Stillinger-Weber (force field) gives ordered Hg0.8Zn0.2Se0.4Te0.6 in R3m, No. 160 a volume of 30.1 Å³/atom. r²SCAN predicts that a (110) slab of SnRuVTi in F-43m, No. 216 (d_slab = 4.4 Å) has a net magnetic moment of 0.76 μB/atom.